Computed values

r²SCAN run on monoclinic Ni-Cu-Ga compound NiCu₂Ga₈ (C2/m) finished: volume-normalized absorption cross section of a small nanosphere in water (400–700 nm) = 8.7 μm²/μm³, volume-normalized absorption cross section of a small nanosphere in water (700–1350 nm) = 1.9 μm²/μm³
r²SCAN run on tetragonal Mg-Rh-Au-In compound Mg₅RhAu₂In₂ (P4/mbm) finished: rhodium 4d density of states at the Fermi energy per eV per rhodium atom = 0.43, gold 5d density of states at the Fermi energy per eV per gold atom = 0.046, indium 5s density of states at the Fermi energy per eV per indium atom = 0.089, indium 5p density of states at the Fermi energy per eV per indium atom = 0.60
r²SCAN run on Ce2Zn5Pb (Cmcm) finished: E_form = -0.4 eV per atom
r²SCAN+rVV10 run on trigonal palladium platinum selenide (PdPt₂Se₆) (P-31m) finished: shear modulus = 33.2 GPa, E = 83.5 GPa, Poisson's ratio = 0.26, density = 8.77 g/cm3, incompressibility K = 41.1 GPa, universal anisotropic index = 3.6
HSE run on Ge3Te2Se (P3m1) finished: calculated bandgap = 0.7 eV
r²SCAN run on rhombohedral Ba-Sr-Sn compound Ba₂Sr₂Sn₁₅ (R-3m) finished: E_form = -0.3 eV per atom
r²SCAN run on rhombohedral zirconium oxide (Zr₃O₂) (R-3c) finished: intensity reflection coefficient at 450 nm = 46 %, intensity reflection coefficient at 550 nm = 48 %, intensity reflection coefficient at 633 nm = 53 %, intensity reflection coefficient at 650 nm = 54 %
r²SCAN run on monoclinic Y-Ag-Sn compound Y₃Ag₂Sn₄ (C2/m) finished: shear modulus = 32.4 GPa, E = 84.6 GPa, Poisson's ratio = 0.30, density = 7.10 g/cm3, incompressibility K = 70.4 GPa, universal anisotropic index = 1.7
r²SCAN run on Cu2AgZn8 (C2/m) finished: EFG Vzz (Cu) = -0.78 ×10²¹ V/m², asymmetry parameter η of the Cu EFG tensor = 0.92, absolute value of the nuclear quadrupole coupling constant of copper = 4.14 MHz, highest ν_NQR(Cu) = 2.34 MHz, EFG Vzz (Ag) = -1.30 ×10²¹ V/m², asymmetry parameter η of the Ag EFG tensor = 0.11
r²SCAN+rVV10 run on monoclinic sodium strontium cerium sulfide (Na₂Sr₃CeS₆) (C2/m) finished: electron density-of-states effective mass = 37 m_e, conduction-band effective DOS at 300 K = 5.6e+21 per cm³, energy of the next conduction band above the lowest one = 0.14 eV, hole eff. mass = 2.9 m_e, m*_DOS,h = 3.9 m_e, valence-band effective DOS at 300 K = 1.9e+20 per cm³
r²SCAN+rVV10 run on Cs2Dy2US6 (C2/m) finished: net magnetic moment excluding 4f moments = 0.00 μB per formula unit
r²SCAN run on orthorhombic NdAsS (Pnma) finished: mean atomic volume = 23 Å^3/atom